Calculated properties

r2SCAN+rVV10 run on Ba₃PTe (P2₁/m) finished: modulus of rigidity (G) = 12.1 GPa, Young's modulus (Y) = 31.6 GPa, Poisson ratio (ν) = 0.31, mass density = 4.34 g/cm^3, bulk modulus under hydrostatic loading = 27.5 GPa, universal anisotropy index A^U = 2.3